Computed values

erniggliite (Tl₂As₂SnS₆), neutral vacant thallium site, periodic cell with 33 atoms; PBE; mean outward shift of the defect site's first shell of neighbours: -0.092 Å; largest shift of a host atom: 0.379 Å